Simulation summary

adsorbate-free Mo (110) facet, surface Mo atom (bonded to H and 10 Mo, and to Ge of the adsorbate; level with the adsorbate-free surface's top heavy atom; one of 3 alike) beside reacted GeH4 (split into GeH (on Mo) and 3 × H (on Mo)), areal coverage of 0.89 per square nanometer; r²SCAN ΔSCF on r²SCAN+rVV10 geometries (remark: its lab check passed, but had no case like this; other products may be lower); Mo 3d5/2 BE (vs. EF, one-point calibration to experiment): 227.71 eV; molybdenum 3d5/2 core-electron binding energy shift (ΔCEBE) from the same level in the substrate: -0.18 eV; initial-state term of ΔEB(Mo 3d5/2) relative to the substrate line: -0.12 eV; final-state (screening) contribution to the Mo 3d5/2 binding energy shift from the substrate line: -0.06 eV